Simulation summary

* Ga2AlB2N5 [R3m]: LAK hole effective mass (harmonic mean over directions) 0.697 m₀
* Cd6SSeTe4 [Cm]: LDA hole effective mass (harmonic mean over directions) 0.228 m₀
* InAl4As4Sb [R3m], +1% biaxial strain in the (0001) plane, other dimensions held: r2SCAN hole effective mass (harmonic mean over directions) 0.257 m₀, E_strained − E_unstrained 2.497 meV atom⁻¹, average in-plane stress (tensile positive) 1.570 GPa
* PdTl2F3Br [Amm2]: AM05 hole effective mass (harmonic mean over directions) 1.068 m₀
* CH7N7O4 [Pc], at 1 GPa: LDA (remark: doubtful) hole effective mass (harmonic mean over directions) 4.260 m₀
* As3N5 [C2/c]: vdW-DF3-opt1 hole effective mass (harmonic mean over directions) 0.987 m₀
* 15R-silicon carbide, +1.6% uniaxial strain along [1-100]: PBEsol hole effective mass (harmonic mean over directions) 0.712 m₀, E_strained − E_unstrained 3.757 meV atom⁻¹, axial stress under uniaxial loading (tensile positive) 7.307 GPa; vs experiment: unstrained SiC (4H, P63mc): hole mass 1 m_e (300 K)
* Au3PTe2S2 [Pc]: PBEsol hole effective mass (harmonic mean over directions) 0.780 m₀